DFT results

Sr3AsCl3 (Pm-3m)
functional: DFT-r2SCAN
ΔH<sub>f</sub>: -2.35 eV per atom

cubic Co1 Nb1 Si1 (F-43m, No. 216)
functional: RPA@r²SCAN
ΔH<sub>f</sub>: -0.55 eV per atom

Zr4AlN3 (Pm-3m)
functional: TM
ΔH<sub>f</sub>: -0.94 eV per atom

tetragonal Hf1 N4 V3 (I4/mmm, No. 139)
functional: BEEF-vdW
ΔH<sub>f</sub>: -1.05 eV per atom

hexagonal Re1 Si1 Ti1 (P-62m, No. 189)
functional: BLYP
remark: doubtful: it includes the strain energy of another functional's geometry
ΔH<sub>f</sub>: -0.56 eV per atom

ZnAgIn (P4/nmm)
functional: PET-OMat-S (machine-learned potential)
ΔH<sub>f</sub>: 0.01 eV per atom

rhombohedral Mn1 Ta2 V3 (R-3m, No. 166)
functional: AM05
remark: doubtful: it includes the strain energy of another functional's geometry
ΔH<sub>f</sub>: -0.24 eV per atom

orthorhombic Hg1 Se2 Sn1 (Pmmn, No. 59)
functional: optPBE-vdW
ΔH<sub>f</sub>: -0.17 eV per atom

HfNbTi2N4 (Cmmm)
functional: DFT-HSE06
remark: doubtful: it includes the strain energy of another functional's geometry
ΔH<sub>f</sub>: -1.60 eV per atom

TaB2 (R-3m)
functional: DFT-r2SCAN
ΔH<sub>f</sub>: -0.35 eV per atom
observed: TaB2 (P6/mmm): formation enthalpy -209.2 kJ/mol (298 K)

monoclinic Cs1 Rb1 S4 Sn1 Th1 (P2/m, No. 10)
functional: DFT-r2SCAN
ΔH<sub>f</sub>: -1.58 eV per atom

Ti3Ir2Pd (P4/mmm)
functional: DFT (LDA)
remark: doubtful: it includes the strain energy of another functional's geometry
ΔH<sub>f</sub>: -0.76 eV per atom